Calculated properties

Ge2Ti2W [P4/mbm], neutral point defect N_i, calculated in a cell of 30 atoms by DFT-LDA → density of states within about 0.4 eV of the Fermi energy 0.558 states/eV per atom
MoO4Sr [Cmcm], (100) face, 11.4-Å-thick slab by HSE12 → calculated minimum direct band gap 6.181 eV
FLuO [R-3m] by HSE06 hybrid DFT → conduction-band effective mass 0.41 mₑ
In3Mg2Pd2 [C2/m], (100) face, 9.1-Å-thick slab by SCAN+rVV10 → work function φ 4.07 eV
CaCr2HfO6 [R3], neutral O vacancy (4-fold site), 40-atom cell, from the pure elements by r2SCAN+rVV10 (remark: doubtful: it includes the strain energy of another functional's geometry) → E_f 5.51 eV
A15 V3Pt [Pm-3n] by vdW-DF-cx → density of states within about 0.4 eV of the Fermi energy 1.237 states/eV per atom
Co5Hf [F-43m], neutral point defect Co_Hf, calculated in a cell of 24 atoms by HISS → density of states within about 0.4 eV of the Fermi energy 0.343 states/eV per atom
Ga2Pt2ScSr [P-3m1] by DFT (PBEsol) → mean atomic volume 20.2 Å³ per atom